Formula & Symmetry & Method & Hole effective mass (harmonic mean over directions) [m0] \\
\hline
CaCl2 & Fm-3m & PBEsol & 0.899 \\
monoclinic ordered Sn0.2Si0.1Ge0.7C & C2 & r²SCAN & 0.351 \\